First-principles data

At the ωB97M-V//ωB97X-D3(BJ) level, the gas-phase dissociative ionization e⁻ + WF6 → WF5 + F⁺ + 2 e⁻ (remark: not checked against measurements) shows a thermodynamic threshold energy at 0 K of 22.34 eV.